Within r2SCAN+rVV10, the reaction Hf-O + HBr → Hf-Br + H-O of one molecule with one Hf-O bond in HfSiO₄ (amorphous) (at one 2.02 Å bond picked as typical, with the attacked Hf bonded to 6 O, and the leaving O to 3 Hf at angles of 113° and 147° to the bond, in the product) (remark: a learned potential made the glass; other bonds change too; the molecule splits at another bond first; the attacked bond doesn't fully break) is found to have a q_Bader(attacked Hf) of 2.63 e, a net atomic charge of the leaving O from Bader analysis of -1.35 e, a net atomic charge of the molecule's Br from Bader analysis of -0.59 e and a Bader charge on the transferred H atom of 0.64 e.